First-principles data

- ordered Hf0.5Zr0.5O2 in Pc, S(O), polar orthorhombic phase, Hf and Zr in alternate (001) planes, charge -1, spin 1/2, on the O site with 1 Hf and 2 Zr at a mean 2.11 Å, about C1 symmetry, nucleus: Zr with 7 O at 2.09 to 2.22 Å, 3.19 Å from the atom with the most spin: r2SCAN on HSE06 geometries site spin magnetisation (Voronoi-cell integration) 0.179 electrons
- 4H-CSi, Mg(Si)–Sc(Si) center, 4H polytype, charge 0, spin 3/2, on the hexagonal site of Si and the quasi-cubic site of Si, about Cs symmetry, nucleus: Si with 4 C at 1.82 to 1.89 Å, 1.82 Å from the atom with the most spin, mean of 2 alike: DD-PBE0 on HSE06 geometries (remark: the ground state is unsure) site spin magnetisation (Voronoi-cell integration) 0.007 electrons
- rutile SnO2 in P42/mnm, In on Sn's site, charge +1, spin 1, about C2v symmetry, nucleus: Sn with 6 O at 2.06 to 2.07 Å, 3.73 Å from the atom with the most spin, mean of 2 alike: hybrid DFT (HSE06) site spin magnetisation (Voronoi-cell integration) 0.000 electrons
- ferroelectric orthorhombic HfO2, Mg(Hf)–Ti(Hf) center, charge -1, spin 1/2, about C1 symmetry, nucleus: Ti with 7 O at 1.78 to 2.52 Å, part of the defect, 3.53 Å from the atom with the most spin: DD-PBE0 on HSE06 geometries (remark: this charge is never the stable one; the electron may be partly the host's own) site spin magnetisation (Voronoi-cell integration) -0.001 electrons
- Si, Zn(Si)–Ni(i) center, charge 0, spin 1, about C3v symmetry, nucleus: Si with 4 Si at 2.34 to 2.37 Å and 1 Ni at 2.59 Å, 2.59 Å from the atom with the most spin, mean of 3 alike: DD-PBE0 on HSE06 geometries (remark: the ground state is unsure) site spin magnetisation (Voronoi-cell integration) 0.004 electrons
- zircon-type O4SiZr, Vac(O), charge +1, spin 1/2, about Cs symmetry, nucleus: Si with 3 O at 1.61 Å, with the most spin: r2SCAN on HSE06 geometries (remark: this charge is never the stable one) site spin magnetisation (Voronoi-cell integration) 0.519 electrons
- cubic O3Y2, Si(Y)–H(i) center, charge +1, spin 1/2, on the Y site with 6 O at a mean 2.28 Å, about C1 symmetry, nucleus: Si with 3 O at 1.66 to 1.67 Å, part of the defect and with the most spin: r2SCAN on HSE06 geometries (remark: this charge is never the stable one) site spin magnetisation (Voronoi-cell integration) 0.370 electrons
- GaN, Mg(Ga)–Mn(Ga) center, charge 0, spin 3/2, about Cs symmetry, nucleus: Mn with 4 N at 1.81 to 1.94 Å, part of the defect and with the most spin: r2SCAN on HSE06 geometries site spin magnetisation (Voronoi-cell integration) 2.883 electrons
- hexagonal La2O3 in P-3m1, Hf(La)–Vac(O) center, charge 0, spin 1/2, on the O site with 4 La at a mean 2.39 Å, about Cs symmetry, nucleus: La with 7 O at 2.36 to 2.69 Å, 3.9 Å from the atom with the most spin, mean of 2 alike: r2SCAN on HSE06 geometries (remark: this charge is never the stable one) site spin magnetisation (Voronoi-cell integration) 0.006 electrons
- GaP, Mg(Ga)–Zn(Ga) center, charge -1, spin 1/2, about Cs symmetry, nucleus: P with 4 Ga at 2.36 to 2.37 Å, 7.54 Å from the atom with the most spin: hybrid DFT (HSE06) (remark: probably depends on the cell's size) site spin magnetisation (Voronoi-cell integration) 0.030 electrons, local s-channel spin population (PAW-sphere projection) 0.001 electrons, p contribution to the site's PAW-sphere spin magnetisation 0.020 electrons
- monoclinic O2Zr in P21/c, Te(O), charge -1, spin 1/2, on the O site with 3 Zr at a mean 2.09 Å, about C1 symmetry, nucleus: Zr with 7 O at 2.04 to 2.39 Å and 1 Te at 3.41 Å, 4.12 Å from the atom with the most spin: hybrid DFT (HSE06) site spin magnetisation (Voronoi-cell integration) 0.024 electrons, local s-channel spin population (PAW-sphere projection) 0.002 electrons, d-orbital spin population in the atom's PAW sphere 0.017 electrons
- MgO in Fm-3m, Nb on Mg's site, charge +1, spin 1, about D4h symmetry, nucleus: Nb with 6 O at 2.11 to 2.18 Å, part of the defect and with the most spin: r2SCAN on HSE06 geometries site spin magnetisation (Voronoi-cell integration) 1.489 electrons
- β-N4Si3, Al(Si)–B(Si) center, charge -1, spin 1/2, about Cs symmetry, nucleus: Si with 4 N at 1.73 to 1.74 Å, 3.39 Å from the atom with the most spin, mean of 2 alike: r2SCAN on HSE06 geometries site spin magnetisation (Voronoi-cell integration) 0.000 electrons
- alpha-quartz SiO2 in P3221, Re on Si's site, charge +2, spin 1/2, about C2 symmetry, nucleus: Si with 4 O at 1.58 to 1.73 Å, 3.28 Å from the atom with the most spin, mean of 2 alike: DD-PBE0 on HSE06 geometries site spin magnetisation (Voronoi-cell integration) 0.002 electrons
- corundum (Al2O3), Ta(i), charge +1, spin 1, about S6 symmetry, nucleus: Ta with 6 O at 2.15 Å and 2 Al at 2.30 Å, part of the defect and with the most spin: r2SCAN on HSE06 geometries site spin magnetisation (Voronoi-cell integration) 1.312 electrons
- AlN, S(N)–Zr(Al) center, charge +1, spin 1/2, about Cs symmetry, nucleus: Al with 4 N at 1.86 to 1.90 Å, 3.23 Å from the atom with the most spin, mean of 2 alike: hybrid DFT (HSE06) site spin magnetisation (Voronoi-cell integration) 0.006 electrons, local s-channel spin population (PAW-sphere projection) 0.001 electrons, p contribution to the site's PAW-sphere spin magnetisation 0.001 electrons
- rutile O2Ti, Co(Ti), charge -1, spin 2, about D2h symmetry, nucleus: Ti with 6 O at 1.94 to 1.99 Å, 3.55 Å from the atom with the most spin, mean of 4 alike: r2SCAN on HSE06 geometries (remark: the ground state is unsure) site spin magnetisation (Voronoi-cell integration) 0.012 electrons
- AsGa, Ta(Ga), charge 0, spin 1, about Td symmetry, nucleus: Ta with 4 As at 2.52 Å, part of the defect and with the most spin: DD-PBE0 on HSE06 geometries site spin magnetisation (Voronoi-cell integration) 1.413 electrons